Calculated properties

Formula, Symmetry, Case, Functional, Remark, Substitution energy E_sub [eV]
SbAuF6, P-1, "Cl substituting for F (site 2 of 3), 1 in 24", GGA-PBEsol, -, 1.09
Ti10Ga6C, P-31m, "Zn substituting for Ga, 1 in 18", r²SCAN, -, 1.05
Rb2Zn3S4, No. 72, "Sb_S defect, substitution level 1/16", MACE-MPA-0 (machine-learned potential), -, 2.33
Sr3Ta4O12, No. 204, "Zr_Sr defect, substitution level 1/6", MACE-MPA-0 (machine-learned potential), -, 4.14
Ba3Ga2Si4, No. 12, "Cu_Ga defect, substitution level 1/6", GGA-PBEsol, -, 0.03
CaZrIr4Si4, P4/mmm, "Bi substituting for Si (site 2 of 2), 1 in 16", r²SCAN, -, 3.11
Ga3AlN3As, No. 8, "Cd_Al defect (site 1 of 2), substitution level 1/4", HSE06, doubtful: it includes the strain energy of another functional's geometry, 2.78
PdAl2, No. 225, "Co_Pd defect, substitution level 1/8", TM, doubtful: it includes the strain energy of another functional's geometry, 0.81
MgV2O6, No. 12, "As_O defect (2-fold site), substitution level 1/36", r²SCAN, doubtful: it includes the strain energy of another functional's geometry, 5.81
Sr2CoPdN, No. 123, "Ba_Sr defect, substitution level 1/12", SevenNet-l3i5 (machine-learned potential), -, 0.10
wolframite InTaO4, -, "Ge_In defect, substitution level 1/4", N12, doubtful, 1.78
Mg9Si5, No. 176, "Ag_Mg defect (4-fold site), substitution level 1/18", HSE06, -, 0.56
B-type Lu2O3, -, "P_O defect (site 2 of 5), substitution level 1/18", HSE06, -, 7.53
MnBiNbO5, No. 1, "Pb_Bi defect, substitution level 1/4", r2SCAN+rVV10, -, -0.29
Ca3ZnAl3Sn2, No. 157, "Ge_Sn defect, substitution level 1/12", GGA-PBEsol, -, -0.13
RhSn2, No. 140, "Pd_Rh defect, substitution level 1/8", GGA-PBEsol, -, 0.09